First-principles data

With r2SCAN with spin-orbit coupling, we obtain for IrPSe [Pmn21, no. 31] a conduction-band-edge spin splitting calculated with r²SCAN of 122 meV, a valence-band-edge spin splitting calculated with r²SCAN of 9 meV and a valley splitting at the valence band maximum (r2SCAN) of 0.000 meV.

Calculations on NaLaMgH6 [P3, no. 143] with r2SCAN with spin-orbit coupling yield a conduction-band-edge spin splitting calculated with r²SCAN of 6 meV, a valence-band-edge spin splitting calculated with r²SCAN of 13 meV and a valley splitting at the valence band maximum (r2SCAN) of 13 meV.